First-principles data

Calculations on the Mn-Ni-In-Ga compound Mn$_{2}$Ni$_{4}$InGa (P4/mmm, no. 123) with DFT (r2SCAN) yield an E$_{compound}$ − E$_{competing}$ phases of 23 meV per atom and a density of states at the Fermi level of 0.41 per eV per atom.
With r2SCAN+rVV10, we obtain for ZnCeAsN (P4/nmm, no. 129) a ρ of 6.95 g/cm^3, an E$_{compound}$ − E$_{competing}$ phases of -124 meV per atom and a cohesive energy (E$_{coh}$) of 4.64 eV per atom.
Calculations on InAsO4 (Cmcm) with DFT (r2SCAN) yield a V/N of 13.1 Å³ per atom.
Calculations on the (1 0 0) surface of BiOF (Pbcm, no. 57) with r2SCAN+D4 yield a specific surface energy of 0.34 J m-2.
With DFT (r2SCAN), we obtain for the Mg-Nb-Os-Ir compound MgNbOsIr (F$\bar{4}$3m, no. 216) a K$_{0}$ of 235 GPa.
Calculations on the Na-Pd-In compound Na$_{2}$Pd$_{2}$In (P$\bar{3}$m1, no. 164) with r2SCAN+rVV10 yield a G-modulus of 17 GPa and a Young's modulus of 45 GPa.
With r2SCANh, we obtain for ZnBeTe$_{2}$ (zinc beryllium telluride) (I$\bar{4}$2d, no. 122) a computed direct gap E$_{g}$^dir of 2.96 eV, a ρ of 5.39 g/cm^3 and an E$_{compound}$ − E$_{competing}$ phases of 8 meV per atom.
With DFT (r2SCAN), we obtain for La$_{3}$IrO$_{7}$ (lanthanum iridium oxide) (Cmcm, no. 63) a ρ of 7.50 g/cm^3, an E$_{compound}$ − E$_{competing}$ phases of -3 meV per atom and a cohesive energy (E$_{coh}$) of 6.39 eV per atom.